With r²SCAN, we obtain for As1 In4 N3 in Cm, #8 a density of states within about 0.4 eV of the Fermi energy of 0.079 states/eV per atom.
Calculations on lutetium at the yttrium position (17-fold site) in Si3 Y1 in I4/mmm, #139 (on 1 of 8 sublattice sites) with HSEsol yield a density of states within about 0.4 eV of the Fermi energy of 0.298 states/eV per atom.
Calculations on zinc at the magnesium position (4-fold site) in beta′-Mg₉Si₅ (on 1 of 18 sublattice sites) with GGA-PBEsol yield a density of states within about 0.4 eV of the Fermi energy of 0.131 states/eV per atom.
With GGA-PBEsol, we obtain for C1 Mo1 N2 Ta2 in Pm, #6 a density of states within about 0.4 eV of the Fermi energy of 0.196 states/eV per atom.
Calculations on Zr4InN2 in Cmcm with HSE yield a density of states within about 0.4 eV of the Fermi energy of 0.307 states/eV per atom.
With r2SCAN+rVV10, we obtain for fluorine at the sulfur position in 2H-niobium disulfide (on 1 of 16 sublattice sites) (remark: doubtful: the cells may differ in a second way, such as a distortion that only some of them made, so their differences needn't come from the stated change) a density of states within about 0.4 eV of the Fermi energy of 0.576 states/eV per atom.
Calculations on hafnium at the zirconium position (site 3 of 3) in C1 N1 Nb1 Zr1 in P3m1, #156 (on 1 of 12 sublattice sites) with r²SCAN yield a density of states within about 0.4 eV of the Fermi energy of 0.259 states/eV per atom.
Calculations on Ga1 Hf1 Ni1 in P6̄2m, #189 with r²SCAN yield a density of states within about 0.4 eV of the Fermi energy of 0.356 states/eV per atom.
With GGA-PBEsol, we obtain for nickel at the iridium position in A15 Nb₃Ir (on 1 of 8 sublattice sites) a density of states within about 0.4 eV of the Fermi energy of 0.812 states/eV per atom.
Calculations on neutral niobium on the titanium site in Nb5 Ta2 Ti1 in I4/mmm, #139 (calculated in a cell of 32 atoms) with GGA-PBEsol yield a density of states within about 0.4 eV of the Fermi energy of 1.453 states/eV per atom.
With HSE, we obtain for Ti2Ir2In in P4/mbm a density of states within about 0.4 eV of the Fermi energy of 0.495 states/eV per atom.
Calculations on CuAu3InSb in R3m with r²SCAN yield a density of states within about 0.4 eV of the Fermi energy of 0.291 states/eV per atom.
With HSE, we obtain for neutral oxygen in an interstitial position in Cs1 F6 Hg1 Rb1 in P3m1, #156 (calculated in a cell of 27 atoms) a density of states within about 0.4 eV of the Fermi energy of 0.234 states/eV per atom.
With GGA-PBEsol, we obtain for cadmium at the manganese position (next to 4 Co and 4 Mn) in inverse Heusler Mn₂CoGa (on 1 of 16 sublattice sites) (remark: doubtful) a density of states within about 0.4 eV of the Fermi energy of 0.630 states/eV per atom, a spin polarisation of the electronic states near the Fermi level of 43.60 %, a total spin magnetic moment of the cell of 11.11 μB and a max. atomic spin moment ms of 2.671 μB.
With GGA-PBEsol, we obtain for a neutral Sn-on-Fe antisite (next to 12 Fe and 2 Sn) in Fe5Sn in P-3m1 (36-atom cell) a density of states within about 0.4 eV of the Fermi energy of 0.768 states/eV per atom, a spin polarisation of the electronic states near the Fermi level of -19.09 %, a total spin magnetic moment of the cell of 63.53 μB and a max. atomic spin moment ms of 2.477 μB.
Calculations on N5 Ta4 V1 in P6̄m2, #187 with SG4 yield a density of states within about 0.4 eV of the Fermi energy of 0.103 states/eV per atom.